Computed values

1. hydroxylated C-type (bixbyite) In$_{2}$O$_{3}$(111) with 3.4 bridging OH per square nanometre, etch step *In + *OH + HF(g) + HF(g) → *In-F + HF(g) + H2O(g) (HF turning OH into H2O, with a second HF as the proton's relay), supercell cross-section 1.78 nm²: r2SCAN+rVV10 length of the new In-F bond in the product 2.22 Å